DFT results

an antiparallel bilayer of HfS2 sliding from AbC AcB to AbC BaC stacking, at -4% biaxial strain, sites lettered from the bottom, anions in capitals by DFT (LDA) (remark: not checked against measurements) => shear domain wall energy (Frenkel-Kontorova model) 0.668 eV/nm, tensile DW energy (FK model) 1.086 eV/nm, domain wall (DW) width (tensile type, Frenkel-Kontorova estimate) 8.18 nm
BCl₃(ads) → BCl₂(ads) + Cl(ads) on the Ni(111) surface by rev-vdW-DF2 => d(B–Cl) at the transition state for the bond being cleaved 2.15 angstrom, magnitude of the TS imaginary frequency with the slab atoms held fixed 147 1/cm, net charge on the adsorbate at the saddle point (Bader partitioning) -0.54 e, zero-point vibrational energy correction to the forward reaction barrier -0.02 eV